Computed values

compound & symmetry & case & functional & remark & result \\
\hline
C49 TiSi$_{2}$ & - & under biaxial strain of +1% in the (010) plane & DFT (PBE) & - & density of states within about 0.2 eV of the Fermi energy 0.279 states/eV per atom; E$_{strain}$ 2.876 meV/atom; ⟨σ$_{∥}$⟩ (tension positive) 3.280 GPa \\
orthorhombic MoWN$_{2}$ & Pmm2 & under uniaxial strain of -1.5% in the [100] direction & LAK & - & density of states within about 0.2 eV of the Fermi energy 0.505 states/eV per atom; average Fermi velocity 5.604 10⁵ m/s \\
wurtzite BiIn & - & - & DFT (PBE) & doubtful & density of states within about 0.2 eV of the Fermi energy 0.046 states/eV per atom \\
B2 GaCo & Pm$\bar{3}$m & - & WC & - & density of states within about 0.2 eV of the Fermi energy 0.635 states/eV per atom; average Fermi velocity 2.643 10⁵ m/s \\
AuCuFe2As2 & P-4m2 & - & DFT-LDA & - & density of states within about 0.2 eV of the Fermi energy 0.946 states/eV per atom; spin polarization near the Fermi level -53.74 %; maximum atom-resolved spin moment 2.071 μ_B \\
hexagonal Ga$_{2}$La & P6/mmm & - & r2SCAN meta-GGA & - & density of states within about 0.2 eV of the Fermi energy 0.456 states/eV per atom; average Fermi velocity 5.221 10⁵ m/s \\
Cs2DyCuCl6 & Fm-3m & - & DFT (PBEsol) & - & density of states within about 0.2 eV of the Fermi energy 0.773 states/eV per atom; spin polarization near the Fermi level -99.92 %; maximum atom-resolved spin moment 4.662 μ_B \\
tetragonal V$_{2}$SnCGe$_{2}$ & I$\bar{4}$m2 & in the SnSi$_{2}$CGe$_{2}$ lattice & DFT (PBEsol) & - & density of states within about 0.2 eV of the Fermi energy 0.764 states/eV per atom \\
orthorhombic BiAuH$_{4}$ & Cmmm & under 4.5 GPa pressure & r²SCAN+D4 & - & density of states within about 0.2 eV of the Fermi energy 0.204 states/eV per atom \\
trigonal SiAs$_{2}$CSe$_{5}$ & P3m1 & - & DFT-LDA & doubtful & density of states within about 0.2 eV of the Fermi energy 0.252 states/eV per atom \\
trigonal Sn$_{2}$CuAu & P$\bar{3}$m1 & under uniaxial strain of +1.2% in the [0001] direction & DFT (PBEsol) & - & density of states within about 0.2 eV of the Fermi energy 0.328 states/eV per atom; average Fermi velocity 11.40 10⁵ m/s; E$_{strain}$ 1.052 meV/atom \\
monoclinic Ta$_{3}$GeSi$_{5}$ & Cm & in the W$_{3}$GeSi$_{5}$ lattice & DFT (PBE) & - & density of states within about 0.2 eV of the Fermi energy 0.270 states/eV per atom \\
rock-salt TiN & Fm-3m & - & WC & - & density of states within about 0.2 eV of the Fermi energy 0.404 states/eV per atom; average Fermi velocity 7.307 10⁵ m/s \\
rhombohedral PbCo$_{3}$MnGe$_{3}$ & R3 & in the MnCo$_{3}$PbSi$_{3}$ lattice & optB88-vdW & - & density of states within about 0.2 eV of the Fermi energy 0.627 states/eV per atom; spin polarization near the Fermi level -54.82 %; maximum atom-resolved spin moment 1.592 μ_B \\
monoclinic PtHfSe$_{2}$Te$_{2}$ & Pm & under biaxial strain of -3% in the (100) plane & PBE+D3(BJ) & - & density of states within about 0.2 eV of the Fermi energy 0.300 states/eV per atom; E$_{strain}$ 13.97 meV/atom; ⟨σ$_{∥}$⟩ (tension positive) -2.993 GPa \\
Hf2TiMoSi4 & Pm & +2% biaxial strain in the (001) plane, other dimensions held & WC & - & density of states within about 0.2 eV of the Fermi energy 0.596 states/eV per atom \\
V2O5 & I4/mmm & - & DFT-LDA & - & density of states within about 0.2 eV of the Fermi energy 0.320 states/eV per atom \\
tetragonal Ni$_{5}$PdFeMn & P4/mmm & (001) plane strained biaxially by -2.25%, remaining dimensions unchanged & DFT-LDA & - & density of states within about 0.2 eV of the Fermi energy 0.888 states/eV per atom; spin polarization near the Fermi level -17.07 %; maximum atom-resolved spin moment 2.843 μ_B \\
ScBiRu2O6 & P4/mmm & - & DFT (PBEsol) & doubtful & density of states within about 0.2 eV of the Fermi energy 0.331 states/eV per atom \\
orthorhombic NbMo$_{2}$N$_{3}$ & Immm & - & SCAN & - & density of states within about 0.2 eV of the Fermi energy 0.598 states/eV per atom \\
hexagonal TiAs & P6$_{3}$/mmc & under uniaxial strain of -1% in the [1$\bar{1}$00] direction & DFT (PBE) & - & density of states within about 0.2 eV of the Fermi energy 0.462 states/eV per atom; E$_{strain}$ 0.744 meV/atom; uniaxial normal stress (compression negative) -1.336 GPa \\
RuCo & Pm-3m & - & DFT (PBEsol) & doubtful & density of states within about 0.2 eV of the Fermi energy 1.709 states/eV per atom \\
orthorhombic WNbCN & Pmm2 & [010], [001] shear strain component = +4.5% & DFT (PBE) & - & density of states within about 0.2 eV of the Fermi energy 0.113 states/eV per atom; E$_{strain}$ 14.25 meV/atom; shearing stress (τ) 9.269 GPa \\
delta-HfN & - & - & DFT (PBE) & - & density of states within about 0.2 eV of the Fermi energy 0.312 states/eV per atom; average Fermi velocity 10.70 10⁵ m/s \\